the reaction CCHCCO* → CCHC* + CO* on Ru(10-15); harmonic transition-state theory on RPBE//rev-vdW-DF2; log10 of the rate constant of the forward reaction in s⁻¹ at 200 °C 11.9; log10 of the rate constant of the forward reaction in s⁻¹ at 300 °C 12.2; log10 of the rate constant of the forward reaction in s⁻¹ at 400 °C 12.4; 300 °C reverse rate constant per site at unit coverages, log10(k/s⁻¹) 6.9